Calculations on a (010)-oriented In2AlNP2 surface in Imm2 (9.8 Å film) with r2SCAN+D3(BJ) yield a surface energy of 1.06 J/m².
With DFT-PBEsol, we obtain for Sr2NbO4 in I4/mmm (remark: without LO-TO splitting) a top optical phonon of 629 cm⁻¹.
Calculations on a (010)-oriented Au8CuGe2 surface in C2/m (5.3 Å film) with HISS yield a work function of 4.94 eV.
Calculations on a (100)-oriented Ta3Mo surface in I4/mmm (11.5 Å film) with r2SCAN+SOC yield a work function of 4.77 eV.
Calculations on the (110) surface of MgRuRhSi in F-43m (12.6 Å film) with r2SCAN+SOC yield a work function of 4.35 eV.
With DFT-PBEsol, we obtain for a (11-20)-oriented YNi2CuGa4 surface in R-3m (4.1 Å film) a density of states within about 0.2 eV of the Fermi level of 0.646 states/eV per atom.
Calculations on W_Sc in ScZrRuIr in F-43m (1 in 8) with DFT-r2SCAN yield a substitution energy of 3.39 eV.
With DFT-HSE06, we obtain for the (100) surface of CaZn2Si2 in I4/mmm (6.3 Å film) a density of states within about 0.2 eV of the Fermi level of 0.357 states/eV per atom.
With DD-RSH-CAM, we obtain for neutral Y_Sc in Y3Sc2InN6 in P-3m1 (36-atom cell) a calculated widest gap near the Fermi level of 1.483 eV and a calculated gap between filled and empty levels of 1.483 eV.
With PET-OMat-S (machine-learned potential), we obtain for Ba3HfZr2P6 in C2/m a bulk modulus of 73 GPa.
Calculations on Bi_Ta in rock-salt TaC (1 in 27) with DFT-HSE06 yield a substitution energy of 7.75 eV.
Calculations on a (11-20)-oriented PbSnPo2 surface in R-3m (9.2 Å film) with optB86b-vdW (remark: doubtful: it includes the strain energy of another functional's geometry) yield a surface energy of 0.39 J/m².